Crystal  Space group  Case  Functional  Remark  Result
O-covered Ir(111) (0.25 ML, fcc sites, 2×2)  -  Cl atom (bonded to B) of intact adsorbed BCl3, coverage 0.98 per nm²  r²SCAN ΔSCF on r²SCAN+rVV10 geometries  its lab check passed, but had no case like this; partly dissociated, with a bond stretched by over 18%; a bond of the surface opens  Cl 2p3/2 core-level binding energy (CLBE, Fermi-level reference, aligned to one measured peak) 198.44 eV
fluorine segregated at the Ir(111)∥TiN(001) coincidence interface  -  most stable site, one solute atom per 1.02 nm², matched at 16:11 surface cells, rotated by 4.3°, TiN strained by 3.6% and 0.3%  r²SCAN  an idealized interface, with no sites tried inside the TiN  distance from the F solute to the nearest Ti atom 1.91 Å; distance from the F solute to the nearest Ir atom 2.33 Å; Bader charge of the F solute -0.73 e; atomic volume of the F solute (Voronoi) 15.0 Å3
pristine (110) facet of W  -  ordered monolayer of the carboxylic acid C19H38O2 (R-COOH → RCOO* + ½ H2, R = octadecyl), 4.04 molecules per nm², 2 per cell  rev-vdW-DF2  this kind of calculation missed its lab check  monolayer height, measured from the uncoated surface's highest atom to the molecules' highest atom with H omitted 18.5 Å
Si etch reaction in which HO2⁻(aq) cleaves the Si-Si bond of the model cluster Si(SiH3)F2-SiH3 and retains its own O-O bond  -  3 further explicit waters, etchant at 1 mol/L, associative path  r²SCAN-D4/SMD//B3LYP-D4  this method missed its lab check; the change with temperature is unreliable; rough, as its top isn't a saddle  lg(k/s⁻¹) per bond from Eyring theory at 80 °C and c(etchant) = 1 mol/L 3.3
[Cr(H3SiO4)(H2O)5]2+ cation in aqueous media  -  octahedral, quartet, ligand bound by 1 O, protonated at O ×3; ligand, in any protonation state: silicate  B3LYP-D4/C-PCM with no outer waters  -  harmonic wavenumber of the highest-frequency mode 3806 cm-1
Ru(0001) surface with a 1/4 ML p(2×2) oxygen adlayer in hcp hollow sites  -  N atom (bonded to 2 C and Zr; one of 2 alike) of intact adsorbed Zr(NMe2)4, coverage 0.99 per nm²  RPBE ΔSCF on r²SCAN+rVV10 geometries  its lab check passed, but had no case like this; the hole is probably overscreened in this small cell  N 1s core-level binding energy (CLBE, Fermi-level reference, aligned to one measured peak) 397.71 eV
V_O–Cl complex near the a-Al2O3/a-InGaZnO4 interface  -  0.7 Å into the amorphous InGaZnO4 from interface 2  r²SCAN  one site in one model; shallow levels aren't counted  Fermi-level-independent charge state in the band gap of amorphous InGaZnO4 1 e
the gas-phase ion-pair formation e⁻ + SiMe2(nBu) → SiMe2⁻ + nBu⁺ (rearranged) + e⁻  -  -  r²SCAN-D4//ωB97X-D3(BJ)  not checked against measurements  0 K thermochemical limit for the reaction 9.07 eV
Ba1 In2 Ir1  #63  r2SCAN structure, axes a < c < b  HSE  -  Sharvin conductance per unit area through the (111) plane 0.402 ×10¹⁵ S/m²
Rh2 Si1(001)  #62  outer planes as cut: Rh/Rh/Si/Rh at depths of 0.0/1.0/1.3/2.0 Å, axes: 5.5 × 3.9 × 7.4 Å  r²SCAN+rVV10//rev-vdW-DF2  not checked against measurements  WF 4.3 eV
alpha-stannous oxide  -  Li_{Sn} defect  DD-RSH-CAM  this method missed its lab check  max. stable charge state q 0.00 e; lowest thermodynamically stable charge state -1 e
In-doped wurtzite AlN with In on 8.33% of cation sites, confined to alternate (0001) planes  -  stress-free, Al44In4N48 cell  GGA-PBEsol  -  longitudinal sound velocity v_33^D 10.02 km/s